## Cu2InAlO4 (R-3m), +1% uniaxial strain along [0001]
DFT (PBEsol) results
E$_{strain}$: 1.246 meV atom⁻¹

## In$_2$GaSb$_3$ (Imm2), uniaxial [100] strain of +2.4%
DFT (PBEsol) results
remark: doubtful
E$_{strain}$: 3.124 meV atom⁻¹

## orthorhombic BTO, +1.5% biaxial strain parallel to (001)
DFT (PBE) results
E$_{strain}$: 5.129 meV atom⁻¹
⟨σ$_∥$⟩ (tension positive): 4.179 GPa

## In$_2$GaAlO$_6$ (R3), +1% biaxial strain parallel to (11-20)
DFT (PBEsol) results
E$_{strain}$: 1.841 meV atom⁻¹
⟨σ$_∥$⟩ (tension positive): 2.937 GPa